Formula  Space group  Case  Functional  Result
V2Cu  Fmmm  +2.4% biaxial strain in the (001) plane  r2SCAN meta-GGA  average electron speed at the Fermi level 3.427 10⁵ m/s; total energy per atom referenced to zero strain 10.72 meV/atom; mean in-plane stress σ∥ (positive = tensile) 5.947 GPa
Na2MnTeO6  R3, no. 146  spins antiparallel between neighbouring (10-10) planes  TM  largest atomic spin magnetic moment 2.693 μB